- gaseous Co(C9H15O2)3 (C9H15O2 has SMILES CCCCC(C(C)=O)=C(C)[O-]), from the crystal with space group P-1, 2 formula units per primitive cell: rev-vdW-DF2 dipole moment 1.24 D, lowest ω_harm 7 cm⁻¹, average Co-O bond distance 1.876 Å
- gaseous In(CH3)2I: ωB97X-D3(BJ) dipole moment 3.48 D
- isolated neutral O–Os atom pair, lowest electronic state found, positive if the Os end is positive: scalar-relativistic r2SCAN dipole moment at R = 1.1 Å -2.13 D, dipole moment at R = 1.2 Å -1.19 D, dipole moment at R = 1.3 Å -0.36 D, dipole moment at R = 1.4 Å 0.39 D, dipole moment at R = 1.5 Å 1.08 D
- gaseous Ti(NHMe)4, name: tetrakis(methylamido)titanium: ωB97M-V without VV10//ωB97X-D3(BJ) dipole moment 0.40 D
- gaseous InBr3(py), py: pyridine: PBE0-D3(BJ) dipole moment 8.36 D, highest occupied molecular orbital eigenvalue, ε_HOMO -7.84 eV, calculated HOMO–LUMO gap 5.40 eV, ZPE 245.5 kJ mol⁻¹, standard molar entropy S°_m(298 K) 493 J/(mol K), harmonic wavenumber of the strongest infrared band 264 cm⁻¹
- gaseous IF2, name: iodine difluoride: ωB97M-V without VV10//ωB97X-D3(BJ) dipole moment 0.91 D
- isolated neutral Na–Ar atom pair, lowest electronic state found, positive if the Ar end is positive: scalar-relativistic r2SCAN dipole moment at R = 2.6 Å 2.29 D, dipole moment at R = 2.8 Å 1.95 D, dipole moment at R = 3 Å 1.59 D, dipole moment at R = 3.25 Å 1.18 D
- gaseous triplet Rh(NH2)2Cl(PF3)2: ωB97X-D3(BJ) (remark: a species has a lower, rearranged form; a species is a high-lying triplet, not what would really form) dipole moment 4.11 D